{"compound": "(1 1 0) Mg3Zn16AlO(OH)20F19 surface", "space_group": "P1", "method": "r²SCAN", "γ_surf [J/m²]": 0.70}